crystal, symmetry, system, theory, ⟨dNN⟩ [Å], vertical distance between the film's topmost and bottommost nuclei [Å], shortest nearest-neighbor distance [Å]
monoclinic PbCd₂ZnSe₄, "Cm, no. 8", "(010) surface, thickness t = 4.2 Å", hybrid DFT (HSE06), 2.511, 3.372, 2.372